r²SCAN predicts that ordered Na3.5Li0.5GeO4 [P1, triclinic] has a total magnetic moment per atom of 0.0 μ_B/atom.